First-principles data

- TiNbMoAl5 (space group P4/mmm), neutral Al-on-Mo antisite, 32-atom cell: PBEsol density of states within about 0.4 eV of the Fermi level 0.526 states/eV per atom
- Ag2In6Sn (space group Cm), neutral Sn-on-In antisite (site 6 of 6), 27-atom cell: LDA density of states within about 0.4 eV of the Fermi level 0.413 states/eV per atom
- intermetallic SrMgNiGa (space group R3m, #160), La_Sr, 1 in 8: r²SCAN density of states within about 0.4 eV of the Fermi level 0.623 states/eV per atom
- intermetallic Hf5AlSn2 (space group C2/c, #15), Ta_Hf (15-fold site), 1 in 20: HSE06 density of states within about 0.4 eV of the Fermi level 0.580 states/eV per atom